First-principles data

crystal & space group & case & functional & remark & result \\
\hline
InSnSb & P63mc, No. 186 & uniaxial strain ∥ [0001]: -1.2% & DFT (r2SCAN) & doubtful & near-Fermi-level density of states (DOS, window half-width ≈ 0.2 eV) 0.366 states/eV per atom \\
MoPtCu & P-6m2 & - & SCAN+rVV10 & - & near-Fermi-level density of states (DOS, window half-width ≈ 0.2 eV) 0.391 states/eV per atom; mean Fermi velocity ⟨vF⟩ 5.530 10⁵ m/s \\
Hf4RhZn & P4/mmm, No. 123 & (001) plane strained biaxially by +1% & optB86b-vdW & - & near-Fermi-level density of states (DOS, window half-width ≈ 0.2 eV) 0.612 states/eV per atom; E_strain 1.829 meV per atom; direction-averaged in-plane stress σip (positive for tension) 1.747 GPa \\
Al3BN2Sb2 & Cm, No. 8 & - & hybrid DFT (HSE06) & - & near-Fermi-level density of states (DOS, window half-width ≈ 0.2 eV) 0.164 states/eV per atom \\
4H hexagonal elemental silver & - & (0001) plane strained biaxially by +1% & hybrid DFT (HSE06) & - & near-Fermi-level density of states (DOS, window half-width ≈ 0.2 eV) 0.242 states/eV per atom; mean Fermi velocity ⟨vF⟩ 14.76 10⁵ m/s; direction-averaged in-plane stress σip (positive for tension) 1.611 GPa \\
Mg3RuGa3Ge2 & P-62m, No. 189 & - & DFT (LDA) & - & near-Fermi-level density of states (DOS, window half-width ≈ 0.2 eV) 0.266 states/eV per atom \\
ZrMo2SiC4 & P3m1, No. 156 & - & DFT (LDA) & - & near-Fermi-level density of states (DOS, window half-width ≈ 0.2 eV) 0.345 states/eV per atom \\
orthorhombic palladium monosilicide & - & uniaxial strain ∥ [001]: -2.4% & LAK & - & near-Fermi-level density of states (DOS, window half-width ≈ 0.2 eV) 0.259 states/eV per atom \\
MoPd2 & Immm & - & DFT (r2SCAN) & - & near-Fermi-level density of states (DOS, window half-width ≈ 0.2 eV) 0.651 states/eV per atom; mean Fermi velocity ⟨vF⟩ 4.785 10⁵ m/s \\
CaMgGe & P63/mmc, No. 194 & - & GAM & doubtful: it relaxed to a cell whose proportions differ from the given one's by over 8% & near-Fermi-level density of states (DOS, window half-width ≈ 0.2 eV) 0.369 states/eV per atom \\
Zr2CuAl & Pmmm & - & hybrid DFT (HSE06) & - & near-Fermi-level density of states (DOS, window half-width ≈ 0.2 eV) 0.498 states/eV per atom; mean Fermi velocity ⟨vF⟩ 5.368 10⁵ m/s \\
HfTiMoNi & F-43m, No. 216 & - & MS1 & - & near-Fermi-level density of states (DOS, window half-width ≈ 0.2 eV) 0.478 states/eV per atom; mean Fermi velocity ⟨vF⟩ 3.420 10⁵ m/s \\
CaCd2GeSi & I4mm, No. 107 & - & DFT (LDA) & - & near-Fermi-level density of states (DOS, window half-width ≈ 0.2 eV) 0.391 states/eV per atom \\
Zr2CO & R3m, No. 160 & - & hybrid DFT (HSE06) & - & near-Fermi-level density of states (DOS, window half-width ≈ 0.2 eV) 0.106 states/eV per atom \\
CdGa3 & P4/mmm, No. 123 & - & TM & - & near-Fermi-level density of states (DOS, window half-width ≈ 0.2 eV) 0.351 states/eV per atom; mean Fermi velocity ⟨vF⟩ 13.60 10⁵ m/s \\
VCrPt4 & Pmmm, No. 47 & uniaxial strain ∥ [010]: -3% & PBEsol+SOC & - & near-Fermi-level density of states (DOS, window half-width ≈ 0.2 eV) 0.892 states/eV per atom; highest spin moment of any atom 1.790 μB; maximum absolute m_orb over all atomic sites 0.073 μB \\
Sr2IrCuC & P4/mmm & - & DFT (LDA) & - & near-Fermi-level density of states (DOS, window half-width ≈ 0.2 eV) 0.366 states/eV per atom \\
ZrAlGa2 & P4/mmm & - & BEEF-vdW & - & near-Fermi-level density of states (DOS, window half-width ≈ 0.2 eV) 0.467 states/eV per atom; mean Fermi velocity ⟨vF⟩ 6.922 10⁵ m/s \\
Rh2PdZn3 & P4/mmm & +1% biaxial strain in the (100) plane, other dimensions held & vdW-DF2 & - & near-Fermi-level density of states (DOS, window half-width ≈ 0.2 eV) 0.479 states/eV per atom; E_strain 2.003 meV per atom; direction-averaged in-plane stress σip (positive for tension) 2.422 GPa \\
Mg2LuAg & F-43m, No. 216 & cell parameters taken from Mg2LaAg & rev-vdW-DF2 & - & near-Fermi-level density of states (DOS, window half-width ≈ 0.2 eV) 0.707 states/eV per atom; mean Fermi velocity ⟨vF⟩ 5.609 10⁵ m/s \\
MnCo & Pmma, No. 51 & - & WC & - & near-Fermi-level density of states (DOS, window half-width ≈ 0.2 eV) 0.967 states/eV per atom; mean Fermi velocity ⟨vF⟩ 2.826 10⁵ m/s \\
CTe & P213, No. 198 & - & rev-vdW-DF2 & doubtful & near-Fermi-level density of states (DOS, window half-width ≈ 0.2 eV) 0.350 states/eV per atom \\
Fe7Ni & Im-3m, No. 229 & - & DFT-PBEsol & - & near-Fermi-level density of states (DOS, window half-width ≈ 0.2 eV) 1.083 states/eV per atom; DOS spin polarization near EF -5.64 %; highest spin moment of any atom 2.436 μB \\
CaMgYZn & P4mm, No. 99 & - & DFT (LDA) & doubtful & near-Fermi-level density of states (DOS, window half-width ≈ 0.2 eV) 0.888 states/eV per atom \\
WV & Fd-3m & - & DFT (LDA) & - & near-Fermi-level density of states (DOS, window half-width ≈ 0.2 eV) 0.822 states/eV per atom \\
CoNiGeSi3 & R3m, No. 160 & - & DFT (r2SCAN) & - & near-Fermi-level density of states (DOS, window half-width ≈ 0.2 eV) 0.190 states/eV per atom \\
Hf2CrIn & P4/mmm & +1.6% uniaxial strain along [100] & DFT-PBEsol & - & near-Fermi-level density of states (DOS, window half-width ≈ 0.2 eV) 0.711 states/eV per atom; mean Fermi velocity ⟨vF⟩ 3.217 10⁵ m/s; E_strain 1.823 meV per atom; σ (uniaxial, tension positive) 1.905 GPa \\
Nb4AlC2As & P-6m2, No. 187 & - & DFT-PBEsol & - & near-Fermi-level density of states (DOS, window half-width ≈ 0.2 eV) 0.378 states/eV per atom; Hill-averaged shear modulus GH 123.1 GPa; modulus of elasticity (Hill average) 305.4 GPa; elastic tensor component C11 335.2 GPa; elastic tensor component C12 95.64 GPa; elastic tensor component C13 149.9 GPa \\
LaPtSi2 & R-3m, No. 166 & - & hybrid DFT (HSE06) & - & near-Fermi-level density of states (DOS, window half-width ≈ 0.2 eV) 0.273 states/eV per atom; mean Fermi velocity ⟨vF⟩ 7.195 10⁵ m/s \\
PtSnSb & Pmn21, No. 31 & - & DFT (r2SCAN) & - & near-Fermi-level density of states (DOS, window half-width ≈ 0.2 eV) 0.311 states/eV per atom; direction-averaged Drude plasma frequency 4.815 eV; ρ0λ averaged over transport directions 18.63 10⁻¹⁶ Ω m² \\
TaTiSi & Fmmm, No. 69 & - & DFT (r2SCAN) & - & near-Fermi-level density of states (DOS, window half-width ≈ 0.2 eV) 0.611 states/eV per atom; direction-averaged Drude plasma frequency 3.776 eV; ρ0λ averaged over transport directions 13.84 10⁻¹⁶ Ω m² \\
Au2ZrP2 & P-3m1 & - & DFT-PBEsol & - & near-Fermi-level density of states (DOS, window half-width ≈ 0.2 eV) 0.151 states/eV per atom \\